Simulation summary

orthorhombic AgAlO2 (100), slab: large; the study of adsorption in HSE06 (starting from r²SCAN's structures); adsorption energy E_ads of N2 calculated with the HSE06 hybrid functional -0.23 eV